- Al + Kr system (two neutral atoms in free space), lowest electronic state found, spin-unrestricted: scalar-relativistic r2SCAN total spin squared ⟨S²⟩ at an interatomic distance of 0.5 Å 3.76, total spin squared ⟨S²⟩ at an interatomic distance of 0.6 Å 3.75, total spin squared ⟨S²⟩ at an interatomic distance of 0.7 Å 0.75, total spin squared ⟨S²⟩ at an interatomic distance of 0.8 Å 0.76, total spin squared ⟨S²⟩ at an interatomic distance of 0.9 Å 0.84, total spin squared ⟨S²⟩ at an interatomic distance of 1 Å 0.80
- Zr + Bi system (two neutral atoms in free space), lowest electronic state found, spin-unrestricted: scalar-relativistic r2SCAN total spin squared ⟨S²⟩ at an interatomic distance of 2.4 Å 0.77
- S + La system (two neutral atoms in free space), lowest electronic state found, spin-unrestricted: scalar-relativistic r2SCAN total spin squared ⟨S²⟩ at an interatomic distance of 0.6 Å 0.76, total spin squared ⟨S²⟩ at an interatomic distance of 0.7 Å 0.75, total spin squared ⟨S²⟩ at an interatomic distance of 0.8 Å 0.76, total spin squared ⟨S²⟩ at an interatomic distance of 0.9 Å 0.82, total spin squared ⟨S²⟩ at an interatomic distance of 1 Å 0.75, total spin squared ⟨S²⟩ at an interatomic distance of 1.1 Å 3.76
- Re + Bi system (two neutral atoms in free space), lowest electronic state found, spin-unrestricted: scalar-relativistic r2SCAN total spin squared ⟨S²⟩ at an interatomic distance of 1.6 Å 2.02, total spin squared ⟨S²⟩ at an interatomic distance of 1.8 Å 1.01, total spin squared ⟨S²⟩ at an interatomic distance of 2 Å 2.17, total spin squared ⟨S²⟩ at an interatomic distance of 2.2 Å 2.44, total spin squared ⟨S²⟩ at an interatomic distance of 2.4 Å 2.89
- La + Bi system (two neutral atoms in free space), lowest electronic state found, spin-unrestricted: scalar-relativistic r2SCAN total spin squared ⟨S²⟩ at an interatomic distance of 1.5 Å 2.01, total spin squared ⟨S²⟩ at an interatomic distance of 1.6 Å 2.01, total spin squared ⟨S²⟩ at an interatomic distance of 1.8 Å 2.01, total spin squared ⟨S²⟩ at an interatomic distance of 2 Å 2.01, total spin squared ⟨S²⟩ at an interatomic distance of 2.2 Å 2.01, total spin squared ⟨S²⟩ at an interatomic distance of 2.4 Å 0.00
- Ru + In system (two neutral atoms in free space), lowest electronic state found, spin-unrestricted: scalar-relativistic r2SCAN total spin squared ⟨S²⟩ at an interatomic distance of 0.8 Å 0.75, total spin squared ⟨S²⟩ at an interatomic distance of 0.9 Å 0.75, total spin squared ⟨S²⟩ at an interatomic distance of 1 Å 0.76, total spin squared ⟨S²⟩ at an interatomic distance of 1.1 Å 0.90, total spin squared ⟨S²⟩ at an interatomic distance of 1.2 Å 0.82, total spin squared ⟨S²⟩ at an interatomic distance of 1.3 Å 0.77
- Ne + In system (two neutral atoms in free space), lowest electronic state found, spin-unrestricted: scalar-relativistic r2SCAN total spin squared ⟨S²⟩ at an interatomic distance of 0.2 Å 0.76, total spin squared ⟨S²⟩ at an interatomic distance of 0.25 Å 0.76, total spin squared ⟨S²⟩ at an interatomic distance of 0.3 Å 0.76, total spin squared ⟨S²⟩ at an interatomic distance of 0.35 Å 0.76, total spin squared ⟨S²⟩ at an interatomic distance of 0.4 Å 3.76, total spin squared ⟨S²⟩ at an interatomic distance of 0.45 Å 3.76
- He + Na system (two neutral atoms in free space), lowest electronic state found, spin-unrestricted: scalar-relativistic r2SCAN total spin squared ⟨S²⟩ at an interatomic distance of 0.6 Å 0.75, total spin squared ⟨S²⟩ at an interatomic distance of 0.7 Å 0.75, total spin squared ⟨S²⟩ at an interatomic distance of 0.8 Å 0.75, total spin squared ⟨S²⟩ at an interatomic distance of 0.9 Å 0.75, total spin squared ⟨S²⟩ at an interatomic distance of 1 Å 0.75, total spin squared ⟨S²⟩ at an interatomic distance of 1.1 Å 0.75